We ran HSE06 on r2SCAN geometries on a Zn atom (bonded to 4 O at 1.90 to 2.06 Å) in amorphous InGaZnO4 of low density (5.53 g/cm³) (defect-free, quenched sample 5) (remark: such values missed their lab check; a learned potential made the glass) and found that its C_Q(⁶⁷Zn) is -22.6 MHz.